Crystal  Theory  Oxygen adsorption energy for the coverage step from 1/2 to 1 ML [eV]
oxygen adsorbed on a single atomic layer of zirconium on hafnium (0001)  r2SCAN (our DFT code, free layers: 2, k points: 12, layers: 4)  -5.28
O on Re/Ir/Re(0001) (ε = +6%)  r2SCAN (VASP, four layers)  -3.47